Computed values

Ti substituting for W (Ti_W) (site 1 of 2) in ordered W0.8Mo0.2Si2 (Fmmm) (site fraction 1/12) was studied in DFT (PBEsol), where its density of electronic states g(E) within roughly 0.4 eV on either side of the Fermi level equals 0.181 states/eV per atom.